DFT results

extra Ir atom in amorphous SiOₓ with x = 1.75, in the +1 charge state, mean over the most stable site of each cell / DFT-r2SCAN (remark: this method missed its lab check; the glass is a bond-switching model) / first-neighbour distance of the Ir atom: 2.20 Å